## LiRhPtGa (F-43m)
r2SCAN results
interband ε2 (0.5 eV): 14
interband ε2 (0.75 eV): 16
interband ε2 (1 eV): 19
interband ε2 (1.25 eV): 19
interband ε2 (1.5 eV): 22
interband ε2 (2 eV): 19

## PdAg2Rb3Br9 (P-3m1, no. 164)
r2SCAN+rVV10 results
interband ε2 (3 eV): 0.93
interband ε2 (5 eV): 1.4

## half-Heusler MgPtSb (F-43m)
r2SCAN results
interband ε2 (3 eV): 7.3
interband ε2 (5 eV): 9.0

## TiCaSe3 (P6_3/mmc, no. 194)
r2SCAN+rVV10 results
interband ε2 (0.5 eV): 18
interband ε2 (0.75 eV): 8.2
interband ε2 (1 eV): 8.5
interband ε2 (1.25 eV): 11
interband ε2 (1.5 eV): 12
interband ε2 (2 eV): 7.9

## SnPt2Y2 (Cmmm, no. 65)
r2SCAN results
interband ε2 (0.5 eV): 36
interband ε2 (0.75 eV): 24
interband ε2 (1 eV): 25
interband ε2 (1.25 eV): 19
interband ε2 (1.5 eV): 15
interband ε2 (2 eV): 17

## Fe3CuSr4O12 (Im-3m, no. 229)
r2SCAN+U results
interband ε2 (3 eV): 8.8
interband ε2 (5 eV): 1.7

## PtCo3 (Pmmm, no. 47)
r2SCAN results
interband ε2 (3 eV): 16
interband ε2 (5 eV): 5.9

## Rh4Ge3Sb (Pm, no. 6)
r2SCAN results
interband ε2 (3 eV): 16
interband ε2 (5 eV): 13